Calculated properties

Formula & Space group & Theory & Calculated bandgap energy [eV] \\
\hline
K3Na3PbCl8 & R-3m & HSE06 hybrid DFT & 4.99 \\
AlCu6Pd12 & R-3 & r2SCAN meta-GGA & 0.00 \\
CeTeCl & Pnma & HSE06 hybrid DFT & 1.41 \\
CuMn7P12O48 & P1 & r²SCAN+U & 0.00 \\
Na2Si3P3 & C2/m & HSE06 hybrid DFT & 1.85 \\
LiGeSbTe3 & P3m1 & HSE06 hybrid DFT & 1.07 \\
NaTlCeS3 & P21/m & r²SCAN+rVV10 & 0.74 \\
NpNaRbCl6 & P-31c & HSE06 hybrid DFT & 3.72 \\
NbNaF5 & C2/c & HSE06 hybrid DFT & 2.17 \\
Cr2F5 & C2/c & GW (G₀W₀@r²SCAN) & 3.24 \\
La2CuInSe5 & Pnma & r2SCAN meta-GGA & 0.79 \\
Cu3P4S3I3 & Pnma & HSE06 hybrid DFT & 2.50 \\
PdHfAs2 & P4/nmm & HSE06 hybrid DFT & 0.00 \\
PuScRbCl6 & P-31c & HSE06 hybrid DFT & 1.07 \\
Sr-hardystonite (ZnSr2Si2O7) & - & GW (G₀W₀@r²SCAN) & 7.08 \\
CuRbBr3 & I4/mmm & HSE06 hybrid DFT & 0.09 \\